An H atom (neighbours Ga at 1.54 Å (which has 3 O), Zn at 1.98 Å (4 O); nearest O at 2.37 and 2.54 Å) at an O vacancy with one H 3.5 Å away (charge -1; as H on metal; the missing O was bonded to 2 Ga and 1 Zn; the metals nearest to the vacant site are Ga at 1.3 Å, Ga at 1.8 Å, Zn at 2.1 Å, Ga at 3.2 Å and Ga at 3.5 Å) in amorphous gallium zinc oxide with an atomic Ga:Zn ratio of 2:1 was studied in r2SCAN meta-GGA (remark: such values missed their lab check, which had only other elements; a learned potential made the glass; metals trap two of the electrons), where its ²H NMR quadrupolar coupling parameter C_Q equals 0.079 MHz and its asymmetry parameter η of the electric field gradient tensor equals 0.16.
An H atom (neighbours Ga at 1.69 Å (which has 4 O), In at 2.19 Å (5 O); nearest O at 2.38 and 2.42 Å) at interstitial H (charge -1; as H on metal; nearest metals Ga at 1.7 Å, In at 2.2 Å, In at 2.8 Å, Ga at 2.9 Å and Ga at 3.1 Å) in amorphous indium gallium oxide with an atomic In:Ga ratio of 2:1 was studied in r2SCAN meta-GGA (remark: such values missed their lab check, which had only other elements; a learned potential made the glass; the structure isn't a minimum in HSE06; usually not the lowest form at this charge), where its ²H NMR quadrupolar coupling parameter C_Q equals 0.060 MHz and its asymmetry parameter η of the electric field gradient tensor equals 0.15.
An H atom (neighbours Ga at 1.56 Å (which has 3 O); nearest O at 2.66 and 2.74 Å; H at 2.25 Å) at an O vacancy holding two H (charge 0; as two H on metals; the missing O was bonded to 1 In, 1 Ga and 1 Zn; nearest metals Ga at 1.7 Å, Zn at 2.1 Å, In at 2.3 Å, Ga at 3.3 Å and Ga at 3.7 Å) in amorphous 1:4:1 indium-gallium-zinc oxide was studied in r2SCAN meta-GGA (remark: such values missed their lab check, which had only other elements; a learned potential made the glass), where its ²H NMR quadrupolar coupling parameter C_Q equals 0.071 MHz and its asymmetry parameter η of the electric field gradient tensor equals 0.14.
Within HSE06 on r2SCAN geometries, an H atom (neighbours Ga at 1.56 Å (which has 3 O); nearest O at 2.79 and 2.82 Å) at an O vacancy holding one H (charge +1; as H on metal; the missing O was bonded to 3 Ga; nearest metals Ga at 1.9 Å, Ga at 2.2 Å, Ga at 2.2 Å, Ga at 3.2 Å and Ga at 3.4 Å) in non-crystalline Ga<sub>2</sub>O<sub>3</sub> (remark: such values missed their lab check, which had only other elements; a learned potential made the glass) is found to have a ²H NMR quadrupolar coupling parameter C_Q of 0.079 MHz and an asymmetry parameter η of the electric field gradient tensor of 0.09.
An H atom (neighbours Ga at 1.71 Å (which has 4 O), In at 2.01 Å (5 O); nearest O at 2.48 and 2.51 Å) at an O vacancy holding one H (charge -1; as H on metal; the missing O was bonded to 1 In and 2 Ga; nearest metals In at 1.8 Å, Ga at 1.8 Å, Ga at 2.4 Å, Zn at 2.8 Å and In at 2.9 Å) in amorphous 2:3:1 indium-gallium-zinc oxide was studied in r2SCAN meta-GGA (remark: such values missed their lab check, which had only other elements; a learned potential made the glass; metals trap two of the electrons, and in HSE06 such forms are almost never as stable as charge +1), where its ²H NMR quadrupolar coupling parameter C_Q equals 0.041 MHz and its asymmetry parameter η of the electric field gradient tensor equals 0.82.
Within HSE06 on r2SCAN geometries, an H atom (neighbours In at 1.90 Å (which has 5 O), In at 2.00 Å (5 O); nearest O at 2.71 and 2.72 Å) at an O vacancy holding one H (charge -1; as H on metal; the missing O was bonded to 2 In and 2 Zn; nearest metals In at 2.2 Å, In at 2.3 Å, Zn at 2.4 Å, Ga at 2.9 Å and Zn at 3.0 Å) in amorphous In-Ga-Zn oxide (In:Ga:Zn = 2:1:3) (remark: such values missed their lab check, which had only other elements; a learned potential made the glass; it may ionize in a larger cell; metals trap two of the electrons, and in HSE06 such forms are almost never as stable as charge +1) is found to have a ²H NMR quadrupolar coupling parameter C_Q of 0.036 MHz and an asymmetry parameter η of the electric field gradient tensor of 0.68.
An H atom (neighbours Ga at 1.66 Å (which has 3 O), Ga at 1.78 Å (4 O); nearest O at 2.60 and 2.62 Å) at an O vacancy holding one H (charge +1; as H on metal; the missing O was bonded to 3 Ga; nearest metals Ga at 1.7 Å, Ga at 2.1 Å, Ga at 2.2 Å, Ga at 3.4 Å and Ga at 3.6 Å) in amorphous In-Ga oxide (In:Ga = 1:5) was studied in HSE06 on r2SCAN geometries (remark: such values missed their lab check, which had only other elements; a learned potential made the glass; the structure isn't a minimum in HSE06), where its ²H NMR quadrupolar coupling parameter C_Q equals 0.081 MHz and its asymmetry parameter η of the electric field gradient tensor equals 0.25.
An H atom (neighbours Ga at 1.70 Å (which has 3 O), Ga at 1.74 Å (3 O); nearest O at 2.65 and 2.74 Å) at an O vacancy holding one H (charge +1; as H on metal; the missing O was bonded to 2 Ga and 1 Zn; nearest metals Ga at 2.0 Å, Ga at 2.0 Å, Zn at 2.6 Å, Ga at 3.1 Å and Ga at 3.3 Å) in amorphous gallium zinc oxide with an atomic Ga:Zn ratio of 5:1 was studied in r2SCAN meta-GGA (remark: such values missed their lab check, which had only other elements; a learned potential made the glass), where its ²H NMR quadrupolar coupling parameter C_Q equals 0.061 MHz and its asymmetry parameter η of the electric field gradient tensor equals 0.46.
Within HSE06 on r2SCAN geometries, an H atom (of a hydroxyl; nearest O at 0.969 and 2.38 Å; its O has Zn at 1.97 Å (which has 4 O), Zn at 2.02 Å (4 O), Zn at 2.14 Å (4 O)) at interstitial H (charge -1; as a hydroxyl; nearest metals Zn at 2.5 Å, Zn at 2.6 Å, Zn at 2.7 Å, Zn at 2.8 Å and Zn at 2.9 Å) in amorphous indium zinc oxide with an atomic In:Zn ratio of 1:2 (remark: such values missed their lab check, which had only other elements; a learned potential made the glass; it may ionize in a larger cell; metals trap two of the electrons, and in HSE06 such forms are almost never as stable as charge +1; includes a lasting rearrangement of the glass) is found to have a ²H NMR quadrupolar coupling parameter C_Q of 0.291 MHz and an asymmetry parameter η of the electric field gradient tensor of 0.04.
An H atom (neighbours Zn at 1.74 Å (which has 4 O), In at 1.95 Å (3 O); nearest O at 2.47 and 2.54 Å) at an O vacancy with one H 3.3 Å away (charge -1; as H on metal; the missing O was bonded to 3 In and 1 Zn; the metals nearest to the vacant site are In at 1.8 Å, In at 1.9 Å, In at 2.0 Å, In at 3.4 Å and In at 3.5 Å) in amorphous indium zinc oxide with an atomic In:Zn ratio of 2:1 was studied in LAK on r2SCAN geometries (remark: such values missed their lab check, which had only other elements; a learned potential made the glass; metals trap two of the electrons, and in HSE06 such forms are almost never as stable as charge +1), where its ²H NMR quadrupolar coupling parameter C_Q equals 0.038 MHz and its asymmetry parameter η of the electric field gradient tensor equals 0.89.
An H atom (neighbours In at 1.76 Å (which has 5 O), In at 1.94 Å (4 O), In at 2.14 Å (6 O); nearest O at 2.22 and 2.47 Å) at interstitial H (charge -1; as H on metal; nearest metals In at 1.8 Å, In at 1.9 Å, In at 2.1 Å, Zn at 3.1 Å and In at 3.4 Å) in amorphous indium zinc oxide with an atomic In:Zn ratio of 5:1 was studied in HSE06 on r2SCAN geometries (remark: such values missed their lab check, which had only other elements; a learned potential made the glass; the structure isn't a minimum in HSE06; usually not the lowest form at this charge), where its ²H NMR quadrupolar coupling parameter C_Q equals 0.069 MHz and its asymmetry parameter η of the electric field gradient tensor equals 0.56.
An H atom (neighbours Zn at 1.68 Å (which has 3 O), Zn at 1.70 Å (3 O); nearest O at 2.45 and 2.54 Å) at interstitial H (charge -1; as H on metal; nearest metals Zn at 1.7 Å, Zn at 1.7 Å, Zn at 2.6 Å, Ga at 2.7 Å and Zn at 2.7 Å) in amorphous gallium zinc oxide with an atomic Ga:Zn ratio of 1:2 was studied in LAK on r2SCAN geometries (remark: such values missed their lab check, which had only other elements; a learned potential made the glass; usually not the lowest form at this charge), where its ²H NMR quadrupolar coupling parameter C_Q equals -0.040 MHz and its asymmetry parameter η of the electric field gradient tensor equals 0.73.
An H atom (of a hydroxyl; nearest O at 0.977 and 2.32 Å; its O has In at 2.32 Å (which has 6 O), In at 2.32 Å (5 O), In at 2.38 Å (5 O)) at an O vacancy holding two H (charge +2; as one H on metal and a hydroxyl; the missing O was bonded to 4 In; nearest metals In at 2.1 Å, In at 2.1 Å, In at 2.4 Å, In at 2.6 Å and In at 3.5 Å) in amorphous In2O3 was studied in HSE06 on r2SCAN geometries (remark: such values missed their lab check, which had only other elements; a learned potential made the glass), where its ²H NMR quadrupolar coupling parameter C_Q equals 0.270 MHz and its asymmetry parameter η of the electric field gradient tensor equals 0.05.
An H atom (neighbours Zn at 1.64 Å (which has 3 O), Ga at 1.72 Å (4 O); nearest O at 2.50 and 2.55 Å) at an O vacancy holding one H (charge +1; as H on metal; the missing O was bonded to 1 In, 1 Ga and 1 Zn; nearest metals Ga at 1.8 Å, Zn at 1.9 Å, In at 2.3 Å, Ga at 3.2 Å and Ga at 3.5 Å) in amorphous 3:2:1 indium-gallium-zinc oxide was studied in HSE06 on r2SCAN geometries (remark: such values missed their lab check, which had only other elements; a learned potential made the glass), where its ²H NMR quadrupolar coupling parameter C_Q equals 0.087 MHz and its asymmetry parameter η of the electric field gradient tensor equals 0.12.
An H atom (neighbours Ga at 1.67 Å (which has 4 O), Zn at 1.72 Å (3 O); nearest O at 2.51 and 2.58 Å) at interstitial H (charge -1; as H on metal; nearest metals Ga at 1.7 Å, Zn at 1.7 Å, Zn at 2.7 Å, Ga at 3.3 Å and Ga at 3.3 Å) in non-crystalline InGaZnO<sub>4</sub> was studied in HSE06 on r2SCAN geometries (remark: such values missed their lab check, which had only other elements; a learned potential made the glass; usually not the lowest form at this charge; includes a lasting rearrangement of the glass), where its ²H NMR quadrupolar coupling parameter C_Q equals 0.085 MHz and its asymmetry parameter η of the electric field gradient tensor equals 0.15.
Within r2SCAN meta-GGA, an H atom (neighbours Zn at 1.68 Å (which has 3 O), In at 2.34 Å (4 O), In at 2.38 Å (5 O); nearest O at 2.61 and 2.89 Å) at an O vacancy holding two H (charge +2; as one H on metal and a hydroxyl; the missing O was bonded to 2 In and 2 Zn; nearest metals Zn at 1.8 Å, In at 2.4 Å, In at 2.4 Å, Zn at 2.8 Å and Zn at 3.6 Å) in amorphous indium zinc oxide with an atomic In:Zn ratio of 1:5 (remark: such values missed their lab check, which had only other elements; a learned potential made the glass) is found to have a ²H NMR quadrupolar coupling parameter C_Q of 0.046 MHz and an asymmetry parameter η of the electric field gradient tensor of 0.32.